| Formula | Symmetry | System | Method | Result |
|---|---|---|---|---|
| Ca2RhF8 | C2/m | (001) surface, 4.2 Å film | r²SCAN | max. atomic spin moment m_s 0.632 μ_B |
| rhombohedral Hf2PSe | R3m | - | rSCAN | D(E) averaged from about 0.4 eV below to about 0.4 eV above E_F 0.542 states/eV per atom |
| tetragonal CoPtNi3 | I4mm | neutral cobalt antisite on the nickel site (next to 4 Co and 8 Ni), 25-atom cell | PBEsol+DMFT | largest lasting magnetic moment of any d shell in the paramagnetic regime 1.338 μ_B; largest instantaneous d-electron local moment 1.783 μ_B |
| NbWNi2Ge2 | Pmn21 | - | r²SCAN | ΔH_f -0.28 eV atom⁻¹ |